- tetragonal Ba2AgHg4Sb3 [P-4m2], on the lattice of Ba2AgAu4Sb3: GGA-PBEsol (remark: doubtful) density of states within about 0.2 eV of the Fermi level 0.370 states/eV per atom
- cubic PbNbS3 [Pm-3m]: HSE density of states within about 0.2 eV of the Fermi level 0.319 states/eV per atom
- IrCu5 [R32], -1.5% biaxial strain in the (10-10) plane: HSE12s density of states within about 0.2 eV of the Fermi level 0.273 states/eV per atom, energy relative to the unstrained cell 3.804 meV/atom, mean in-plane stress, positive in tension -3.227 GPa
- tetragonal CdHgZnTe3 [I4mm], at 1 GPa: r²SCAN density of states within about 0.2 eV of the Fermi level 0.422 states/eV per atom
- orthorhombic Pt2CuZn [Cmmm]: HSE density of states within about 0.2 eV of the Fermi level 0.246 states/eV per atom, mean Fermi velocity 10.49 10⁵ m/s
- Cu5SnSi [P4/mmm]: MS1 density of states within about 0.2 eV of the Fermi level 0.284 states/eV per atom
- cubic manganese aluminum (MnAl) [Pm-3m], +0.75% uniaxial strain along [111]: TM density of states within about 0.2 eV of the Fermi level 0.976 states/eV per atom, mean Fermi velocity 2.762 10⁵ m/s, spin polarisation near the Fermi level -82.30 %, largest spin moment on one atom 1.904 μB, energy relative to the unstrained cell 0.130 meV/atom, uniaxial stress, positive in tension 2.214 GPa; vs observed: unstrained MnAl (τ, P4/mmm): ordered moment = 1.94 μB (for Mn)
- Ni5Ge [C2/m], +2% biaxial strain in the (100) plane: vdW-DF2 density of states within about 0.2 eV of the Fermi level 1.282 states/eV per atom, spin polarisation near the Fermi level -30.63 %, largest spin moment on one atom 0.209 μB